Calculated properties

optB88-vdW//r²SCAN+rVV10 run on clean molybdenum (110) surface, reaction [C6H5N]H* + InMe3 → [C6H5N]InMe2* + CH4 (InMe3 = trimethylindium) at a full inhibitor layer of aniline (bound by aniline → C6H6N* + ½ H2; 2.6 per nm²), 1.54 nm² periodic slab model (remark: not checked against measurements; its electronic state is in doubt) finished: Ea from the adsorbed state = 1.50 eV
r²SCAN+rVV10 run on freestanding (011)-oriented antipolar Pbca Hf0.5Zr0.5O2 thin film with a thickness of 8 cation layers, indexed with a = 10.0 Å, b = 5.2 Å, c = 5.1 Å, alternating Hf/Zr layers, no adsorbates (remark: not checked against measurements) finished: layer-averaged cation Bader charge (cation layer 1, numbered from the side with the higher vacuum level) = 2.58 e, layer-averaged cation Bader charge (cation layer 2, numbered from the side with the higher vacuum level) = 2.64 e, layer-averaged cation Bader charge (cation layer 3, numbered from the side with the higher vacuum level) = 2.67 e, layer-averaged cation Bader charge (cation layer 4, numbered from the side with the higher vacuum level) = 2.67 e, layer-averaged cation Bader charge (cation layer 5, numbered from the side with the higher vacuum level) = 2.67 e, layer-averaged cation Bader charge (cation layer 6, numbered from the side with the higher vacuum level) = 2.67 e
LAK on r²SCAN geometries run on amorphous In-Ga-Zn oxide (In:Ga:Zn = 2:2:1), In atom (bonded to 6 O; to 5 O without the defect; 2.41 Å from the defect) at interstitial H (charge +1; as a hydroxyl; nearest metals In at 2.4 Å, In at 2.6 Å, Ga at 2.7 Å, In at 3.1 Å and In at 3.3 Å) (remark: such values missed their lab check, which had only other elements; a learned potential made the glass; includes a lasting rearrangement of the glass) finished: ¹¹⁵In quadrupolar coupling constant C_Q = -121 MHz
RPBE on rescaled r²SCAN geometries run on cubic Cu in Fm-3m, Ta_Cu + B_i defect complex, 2.16 Å pair in a 108-site cell, 4 host atoms common to both first shells, B–Cu coordination number 5 (remark: not checked against measurements; the lone B has another site of nearly the same energy) finished: binding energy (positive for attraction) = 0.313 eV
HSE06 on r²SCAN geometries run on a-InGaZnO (In:Ga:Zn = 2:1:3), Zn atom (bonded to 4 O; 3.87 Å from the defect) at interstitial H (charge -1; as H on metal; nearest metals Ga at 1.7 Å, Zn at 2.0 Å, Zn at 2.4 Å, Zn at 2.8 Å and Zn at 3.2 Å) (remark: such values missed their lab check; a learned potential made the glass; usually not the lowest form at this charge) finished: zinc-67 quadrupolar coupling C_Q = -16.5 MHz
DFT-r2SCAN run on amorphous Ga-Zn oxide (Ga:Zn = 1:1), O atom (bonded to 1 Ga and 2 Zn; 2.71 Å from the defect) at an O vacancy (charge +2; the missing O was bonded to 2 Ga and 1 Zn; nearest metals Ga at 1.9 Å, Ga at 2.0 Å, Zn at 2.2 Å, Zn at 3.1 Å and Ga at 3.2 Å) (remark: not checked against measurements; a learned potential made the glass; without the cell's charged background, about 0.2 eV higher per unit of positive charge; with the core hole its sign may differ) finished: O 1s binding energy shift in the initial-state approximation, relative to the O mean in the pristine film = 0.00 eV, change in the atom's initial-state O 1s binding energy on introducing the defect = 0.41 eV
DFT-r2SCAN run on a-InZnO (In:Zn = 1:2), Zn atom (neighbours O at 1.96, 1.97, 2.10 and 2.11 Å; H at 1.74 Å; nearest metal Zn at 2.93 Å; 1.74 Å from the defect) at interstitial H (charge 0; as H on metal; nearest metals Zn at 1.7 Å, Zn at 1.8 Å, In at 2.3 Å, In at 2.7 Å and Zn at 3.5 Å) (remark: a learned potential made the glass; this form is never the stable one in HSE06) finished: spin-up minus spin-down s-electron count in the atomic PAW sphere = 0.001 electrons, spin-up minus spin-down p occupancy of the atom's PAW sphere = 0.008 electrons, d-projected spin population within the atomic PAW sphere = 0.053 electrons
LAK on r²SCAN geometries run on amorphous In-Ga-Zn oxide (In:Ga:Zn = 2:1:1), O atom (bonded to 4 In at 2.11 to 2.27 Å), defect-free, quenched sample 2 (remark: such values missed their lab check; a learned potential made the glass) finished: ¹⁷O C_Q = -2.30 MHz
optB88-vdW//rev-vdW-DF2 run on the reaction CCHCH2CHCCH2CH2CHO* + O* → CCHCH2CHCCH2CH2CO* + OH* on Ir(111) (remark: the same calculation in rev-vdW-DF2 missed its lab check) finished: transition-state energy relative to the separately adsorbed reactants = 0.72 eV
B2GP-PLYP-D3(BJ)//ωB97X-D3(BJ) run on the gas-phase dissociation (CF3)2CHOH → CF3CH(CF2)OH + F, parent molecule: hexafluoroisopropanol (remark: not checked against measurements) finished: BDE(0 K) = 5.21 eV
LC-ωPBE-D3(BJ)/SMD//B3LYP-D4 run on aqueous Si(OH)F2-OSi(OH)3 + F⁻ reaction (Si–O cleavage, SiO2 cluster model), explicit solvation by 3 further H2O, 1 mol dm⁻³ etchant, by an associative mechanism (remark: this method missed its lab check; the change with temperature is unreliable) finished: log10 k (Eyring, per bond, k in s⁻¹, 80 °C, 1 M etchant) = 2.6
ωB97M-V//ωB97X-D3(BJ) run on gas-phase dissociation MoO(acac)2⁺ → MoO(acac) + acac⁺ (rearranged), acac: acetylacetonato (remark: not checked against measurements; far from the other functionals; a ground state's spin is unsure) finished: D(0 K) = 7.02 eV
rev-vdW-DF2//r²SCAN+rVV10 run on amorphous Al2O3 with F (rearranged, 3.6 HF adsorbed per nm²), in-plane supercell area: 1.11 nm2 (remark: a rebuilt layer, which a real surface needn't reach; one patch of a glass that a learned potential made) finished: E_vac(modified) − E_vac(unmodified), each relative to the potential deep in the slab = -0.15 eV
DFT-HSE06 run on hexagonal La2O3 in P-3m1, vacancy of La, charge 0, spin 1/2, about C1 symmetry, nucleus: La with 7 O at 2.27 to 2.93 Å, 4.74 Å from the atom with the most spin (remark: a lower, rearranged state exists; the state is in doubt; the isotropic part lacks core polarization) finished: isotropic part of the ¹³⁹La hyperfine tensor = 2.49 MHz, axial component T of the ¹³⁹La A-tensor (A∥ = a_iso + 2T) = 0.50 MHz
harmonic transition-state theory on r²SCAN+rVV10//rev-vdW-DF2 run on reaction RuCp2* → Ru(Cp)* + (Cp)* on Ru(0001) precovered with 3.8 NH per nm², periodic surface cell of 1.59 square nanometres (remark: the same calculation in rev-vdW-DF2 missed its lab check on clean surfaces' barriers; the saddle is mainly another motion than the bond's breaking; may be too fast, as any rise to the separated fragments isn't counted) finished: log10(kf/s⁻¹) at 200 °C = 0.0, log10(kf/s⁻¹) at 300 °C = 2.2, log10(kf/s⁻¹) at 400 °C = 3.8, common logarithm of the reaction probability per surface collision from the gas phase at 300 °C, layer blocking not included = -6.7
DFT-r2SCAN run on wurtzite-type Al0.67Sc0.33N with boron substituted on 16.7% of the cation sites, zero stress, single Al24Sc16B8N48 SQS, homogeneous polarization switching via the nonpolar h-BN-like phase (remark: not checked against measurements) finished: switching barrier Eb = 197.1 meV per formula unit, energy of the switched state referenced to the as-built state, dopants staying on the same sites = 27.8 meV per formula unit
r²SCAN-D4//ωB97X-D3(BJ) run on the gas-phase dissociation IrFCl3 → IrFCl2 + Cl (remark: not checked against measurements) finished: BDE(0 K) = 2.85 eV
r²SCAN molecular dynamics run on Si(100)-(2×1), with one Cl on each dimer atom, then modified (Cl replaced by F: 6.8 per nm²), recoil ejection of F from the surface, kick along the outward normal to the F atom, which has 1 F-Si bond to the surface and is outermost, 1.18 nm² cell at 0 K (remark: not checked against measurements) finished: estimated kinetic energy remaining in the outward motion of F once free of the surface, given a recoil of 6.915 eV = 0.18 eV, estimated kinetic energy remaining in the outward motion of F once free of the surface, given a recoil of 8.307 eV = 1.87 eV
B2GP-PLYP-D3(BJ)//ωB97X-D3(BJ) run on the gas-phase ion-pair formation e⁻ + Ir(PH3) → Ir⁻ + PH3⁺ + e⁻ (remark: not checked against measurements) finished: thermochemical threshold Eth(0 K) = 10.51 eV
scalar-relativistic Hartree-Fock run on isolated neutral Ge–Tc diatomic system, lowest electronic state found, unrestricted calculation (remark: unlike r2SCAN's) finished: number of unpaired electrons (nα − nβ) at r = 1.3 Å = 3, number of unpaired electrons (nα − nβ) at r = 1.4 Å = 3, number of unpaired electrons (nα − nβ) at r = 1.5 Å = 3
PBEsol ΔSCF on r²SCAN+rVV10 geometries run on adsorbate-free Rh(111), surface Rh atom (bonded to 9 Rh, and to O of the adsorbate; 0.1 Å above the adsorbate-free surface's top heavy atom; one of 3 alike) beside intact adsorbed Si(OEt)4, adsorbed at an areal density of 1.01/nm² (remark: its lab check passed, but had no case like this) finished: Fermi-referenced Rh 3d5/2 XPS binding energy calibrated to a single measured peak = 306.88 eV, Rh 3d5/2 BE shift from the substrate signal = -0.33 eV
DFT-r2SCAN run on vacancy-compensated Be-doped ZrO2 (monoclinic, P21/c) with 9.38% Be on cation sites and 4.69% vacancies on O sites, unstressed, disorder represented by a single Zr29Be3O61 quasirandom cell (remark: not checked against measurements; a more distorted form of the stress-free polar phase is lower) finished: energy difference from the polar Pca2_1 phase, E − E(Pca2_1) = -65.7 meV per formula unit
scalar-relativistic PBE0 run on isolated neutral Ni–Ta diatomic system, lowest state found, E(AB) − E(A) − E(B) (remark: not checked against measurements; lacks spin-orbit coupling, which matters here) finished: V(r = 1.6 Å) = 3.540 eV, V(r = 1.8 Å) = -0.430 eV, V(r = 2 Å) = -1.717 eV
ωB97X-D3(BJ) run on gaseous OsH4, name: osmium tetrahydride finished: Hirshfeld charge on Os = 0.21 e, Hirshfeld charge on each H atom = -0.05 e